| crystal | symmetry | system | functional | calculated band-gap energy [eV] | observed |
|---|---|---|---|---|---|
| corundum-type gallia (0001) surface | - | t_film = 9.0 Å | HSE06@PBE | 4.54 | bulk Ga2O3 (α, corundum, R-3c): band gap 5.1 eV |
| NiWO4 | P2/c | (001) surface, 9.8 Å film | HSE06 | 3.29 | bulk NiWO4 (wolframite, P2/c): band gap 2.97 eV |
| CsSbF6 | R-3 | (11-20) surface, 8.2 Å film | HSE06@PBE | 7.55 | - |
| InAl3As4 | Cm | (010) surface, 10.2 Å film | r2SCAN | 1.72 | - |
| Hf4S3Te3Se2 | - | sheet | PBE | 0.00 | - |
| WMoSeTe3 | P21/m | sheet, 2 layers | HSE06@PBE | 1.43 | - |
| CoAg | R-3m | (11-20) surface, 6.7 Å film | PBE | 0.00 | - |
| 3R-niobium(IV) sulfide | - | - | RPBE | 0.00 | NbS2 (2H, P63/mmc): band gap 0 eV (a metal, no gap) |